Simulation summary

| Crystal | Symmetry | System | Functional | Remark | Atomic p spin population ρp (PAW sphere) [electrons] |
|---|---|---|---|---|---|
| alpha-quartz silica | P3_221 | N(O)-H(i) pair, charge -1, spin 1/2, about C1 symmetry, nucleus: N with 1 H at 1.08 Å and 2 Si at 1.67 Å, part of the defect, 1.08 Å from the atom with the most spin | HSE06 | this charge is never the stable one | 0.047 |